Simulation summary

Crystal; Case; Method; Remark; ΔG(TS2, 2 H transfers) vs. separated reactants at 25 °C [kJ mol⁻¹]; Gibbs free energy of TS3 (H transfer) relative to the separated reactants at 25 °C [kJ mol⁻¹]
Si–N bond cleavage in Si(CH3)(NH2)2-NHSiH3 (SiCN cluster model) by HF with HCl in aqueous solution; 1 M pre-complexed etchant, +3 explicit H2O, associative route; ωB97M-V/SMD//B3LYP-D4; "this method missed its lab check; in ωB97M-V/SMD it lies below a neighboring minimum, so is no barrier from that side"; -52.8; -52.6